According to hybrid DFT (HSE06), Ge on Ga's site next to interstitial F in wurtzite GaN (P63mc) (in its lowest form at each charge) (remark: the pair may not be bound; not checked against measurements) has a defect relaxation volume in charge state +2 at EF = E_VBM of 11.8 Å³, a relaxation volume ΔV_rel of the +2 charge state, Fermi energy at the conduction band edge of 24.0 Å³, a slope of defect formation energy vs. (001) biaxial tensile strain, charge state +2, Fermi level at VBM of -136 meV/%, a lowest slope of formation energy vs. tensile strain among defect orientations, uniaxial stress along [100], charge +2, Fermi level at the valence band maximum of -59 meV/% and a formation energy change per unit tensile strain under [100] uniaxial stress, highest value over orientations, q = +2, EF at the valence band maximum of -32 meV/%.
At the DD-r2SCAN level, a Pd-for-Ga substitution in beta-gallium oxide (C2/m) (in its lowest form at each charge) (remark: not checked against measurements) shows a defect relaxation volume in charge state -1 at EF = E_VBM of 9.0 Å³ and a relaxation volume ΔV_rel of the -1 charge state, Fermi energy at the conduction band edge of 1.8 Å³.
According to DD-r2SCAN, a Mg-site vacancy in magnesium oxide (in its lowest form at each charge) (remark: not checked against measurements) has a defect relaxation volume in charge state -2 at EF = E_VBM of 4.5 Å³, a relaxation volume ΔV_rel of the -2 charge state, Fermi energy at the conduction band edge of -16.2 Å³, a slope of defect formation energy vs. (001) biaxial tensile strain, charge state -2, Fermi level at VBM of -71 meV/% and a ∂E_form/∂ε for [110] uniaxial loading with free lateral relaxation, tensile strain positive, charge -2, Fermi energy at the VBM of -33 meV/%.
At the DFT (PBEsol) level, Sb on a lattice site in platinum (remark: this method missed its lab check) shows a relaxation volume ΔV_rel of 4.6 Å³, a rate of change of formation energy with (111) in-plane biaxial tensile strain of -64 meV/% and a strain derivative of the defect formation energy under uniaxial tension along [100] of -14 meV/%.
At the DFT (r2SCAN) level, a Zr-for-Ru substitution in B2 ruthenium aluminide (remark: not checked against measurements) shows a relaxation volume ΔV_rel of 10.7 Å³, a rate of change of formation energy with (001) in-plane biaxial tensile strain of -158 meV/% and a strain derivative of the defect formation energy under uniaxial tension along [100] of -54 meV/%.
At the DFT (r2SCAN) level, an O-site vacancy paired with a N-for-O substitution in bixbyite indium oxide (Ia-3) (in its lowest form at each charge) (remark: not checked against measurements) shows a defect relaxation volume in charge state +1 at EF = E_VBM of 4.3 Å³, a relaxation volume ΔV_rel of the +1 charge state, Fermi energy at the conduction band edge of 9.7 Å³, a lower bound over defect orientations of the formation energy change per unit tensile biaxial strain in the (001) plane, charge +1, Fermi level at VBM of -71 meV/%, a max. slope of formation energy vs. (001) biaxial tensile strain across orientational variants of the defect, q = +1, EF = VBM of -23 meV/%, a lowest slope of formation energy vs. tensile strain among defect orientations, uniaxial stress along [110], charge +1, Fermi level at the valence band maximum of -41 meV/% and a formation energy change per unit tensile strain under [110] uniaxial stress, highest value over orientations, q = +1, EF at the valence band maximum of 0 meV/%.
At the hybrid DFT (HSE06) level, an O-for-C substitution paired with a B-for-C substitution in 3C-silicon carbide (F-43m) (in its lowest form at each charge) (remark: not checked against measurements) shows a defect relaxation volume in charge state +1 at EF = E_VBM of 3.7 Å³, a relaxation volume ΔV_rel of the +1 charge state, Fermi energy at the conduction band edge of 3.3 Å³, a lower bound over defect orientations of the formation energy change per unit tensile biaxial strain in the (001) plane, charge +1, Fermi level at VBM of -82 meV/%, a max. slope of formation energy vs. (001) biaxial tensile strain across orientational variants of the defect, q = +1, EF = VBM of -48 meV/%, a lowest slope of formation energy vs. tensile strain among defect orientations, uniaxial stress along [110], charge +1, Fermi level at the valence band maximum of -63 meV/% and a formation energy change per unit tensile strain under [110] uniaxial stress, highest value over orientations, q = +1, EF at the valence band maximum of -18 meV/%.
According to DD-r2SCAN, a Ti-for-Zr substitution in monoclinic zirconia (in its lowest form at each charge) (remark: not checked against measurements) has a relaxation volume ΔV_rel of the 0 charge state of -5.4 Å³, a biaxial strain coefficient of the formation energy, (001) plane, tensile strain positive, charge state q = 0 of 122 meV/% and a formation energy change per unit tensile strain under [100] uniaxial stress, defect charge 0 of 31 meV/%.
At the hybrid DFT (HSE06) level, a H interstitial defect paired with a Zr-for-Al substitution in aluminum nitride (in its lowest form at each charge) (remark: not checked against measurements) shows a relaxation volume ΔV_rel of the 0 charge state of 11.3 Å³, a biaxial strain coefficient of the formation energy, (001) plane, tensile strain positive, charge state q = 0 of -241 meV/%, a strain sensitivity of the defect formation energy under [100] uniaxial tensile stress, signed minimum over orientations (q = 0) of -98 meV/% and a dE_f/dε for uniaxial stress ∥ [100] (ε > 0 in tension, q = 0, max. over orientations) of -61 meV/%.
According to hybrid DFT (HSE06), an O interstitial in tetragonal rutile tin dioxide (in its lowest form at each charge) (remark: not checked against measurements) has a defect relaxation volume in charge state +1 at EF = E_VBM of 8.9 Å³ and a relaxation volume ΔV_rel of the +1 charge state, Fermi energy at the conduction band edge of 17.7 Å³.
According to hybrid DFT (HSE06), a P-for-Si substitution paired with a B-for-Si substitution in beta-silicon nitride (in its lowest form at each charge) (remark: the pair may not be bound; not checked against measurements) has a defect relaxation volume in charge state -2 at EF = E_VBM of -4.8 Å³, a relaxation volume ΔV_rel of the -2 charge state, Fermi energy at the conduction band edge of -9.2 Å³, a slope of defect formation energy vs. (001) biaxial tensile strain, charge state -2, Fermi level at VBM of 16 meV/%, a lowest slope of formation energy vs. tensile strain among defect orientations, uniaxial stress along [100], charge -2, Fermi level at the valence band maximum of -22 meV/% and a formation energy change per unit tensile strain under [100] uniaxial stress, highest value over orientations, q = -2, EF at the valence band maximum of 26 meV/%.
According to hybrid DFT (HSE06), a Ga interstitial in IGZO (P2/m) (with its cations ordered, in its lowest form at each charge) (remark: the same atoms are lower as another defect; not checked against measurements) has a defect relaxation volume in charge state +3 at EF = E_VBM of 24.0 Å³, a relaxation volume ΔV_rel of the +3 charge state, Fermi energy at the conduction band edge of 35.0 Å³, a slope of defect formation energy vs. (001) biaxial tensile strain, charge state +3, Fermi level at VBM of 278 meV/% and a ∂E_form/∂ε for [100] uniaxial loading with free lateral relaxation, tensile strain positive, charge +3, Fermi energy at the VBM of 47 meV/%.
At the hybrid DFT (HSE06) level, an O-site vacancy paired with an Al-for-Zr substitution in HZO (Pc) (an ordered alloy, in its lowest form at each charge) (remark: not checked against measurements) shows a defect relaxation volume in charge state +1 at EF = E_VBM of -0.2 Å³, a relaxation volume ΔV_rel of the +1 charge state, Fermi energy at the conduction band edge of 1.5 Å³, a slope of defect formation energy vs. (001) biaxial tensile strain, charge state +1, Fermi level at VBM of 22 meV/% and a ∂E_form/∂ε for [100] uniaxial loading with free lateral relaxation, tensile strain positive, charge +1, Fermi energy at the VBM of -23 meV/%.
According to DFT (r2SCAN), an O interstitial defect in tantalum carbide (Fm-3m) (most stable site, O next to 1 C) (remark: rough, from a coarse k-mesh) has a relaxation volume ΔV_rel of 10.7 Å³.
According to DFT (r2SCAN), a C interstitial defect in scandium monosilicide (Cmcm) has a relaxation volume in a 192-site supercell of 4.9 Å³, a nearest defect atom–Si distance of 2.02 Å and a QTAIM charge of the C defect atom of -2.25 e.
At the DFT (PBEsol) level, interstitial Ag in wurtzite ZnO (P63mc) (in the lowest form on its migration path) (remark: a rival form or path lies close; not checked against measurements) shows a defect relaxation volume in charge state +1 at EF = E_VBM of 18.9 Å³ and a relaxation volume ΔV_rel of the +1 charge state, Fermi energy at the conduction band edge of 20.5 Å³.